Computed values

Crystal & System & Functional & Remark & Zn 2p binding energy relative to the average for zinc in the defect-free film [eV] \\
\hline
low-density non-crystalline InGaZnO4 (mass density 5.53 g/cm³) & Zn atom (with a share of the trapped electrons; neighbours O at 1.98 and 1.98 Å; H at 1.94 Å; nearest metal Ga at 2.49 Å; 1.23 Å from the defect) at an O vacancy holding one H (charge -1; as H on metal; the missing O was bonded to 1 Ga and 2 Zn; nearest metals Zn at 1.2 Å, Zn at 1.8 Å, Ga at 1.9 Å, Zn at 3.3 Å and Ga at 3.8 Å) & LAK ΔSCF on r2SCAN geometries & not checked against measurements; a learned potential made the glass; it may ionize in a larger cell; metals trap two of the electrons, and in HSE06 such forms are almost never as stable as charge +1; without the cell's charged background, about 0.2 eV higher per unit of positive charge & -0.33 \\